DFT results

Hg7Mg8Ti in R3m was studied in r2SCAN, where its formation energy equals -0.17 eV/atom.